Simulation summary

Task: estimate the HSE06 hybrid DFT result for Zn2AlCr3Se8 (R-3m, No. 166).
Answer: calculated least direct gap 1.95 eV

Task: estimate the r²SCAN+rVV10 result for C5H4N6O4 (Pca2_1, No. 29).
Answer: mean Bader charge (C) 0.83 e, mean Bader charge (H) 0.21 e, mean Bader charge (O) -0.51 e and mean Bader charge (N) -0.49 e